## YbSi (Cmcm), +2% biaxial strain in the (100) plane
r2SCAN results
volume: 23.5 Å³ per atom

## Cu₃Sn (P6₃/mmc, no. 194), -2% (0001) biaxial strain
PET-OMat-S (machine-learned potential) results
energy relative to the unstrained cell: 5.525 meV/atom
mean in-plane stress, positive in tension: -3.009 GPa